Calculated properties

Calculations on the recoil ejection of H from the surface of α-quartz SiO2(10-10) with 7.6 vicinal silanols per nm² (kick along the outward normal to the H atom, which has 1 H-O bond to the surface and is outermost, 1.31 nm² cell at 0 K, one trajectory after a recoil of 7.694 eV) with r2SCAN molecular dynamics yield a net upward shift of the hydrogen atom 1.42 fs into the trajectory of 0.54 Å, a net upward shift of the hydrogen atom 3 fs into the trajectory of 1.06 Å, a net upward shift of the hydrogen atom 4.98 fs into the trajectory of 1.54 Å, a net upward shift of the hydrogen atom 8.35 fs into the trajectory of 2.02 Å and a net upward shift of the hydrogen atom 13.93 fs into the trajectory of 2.51 Å.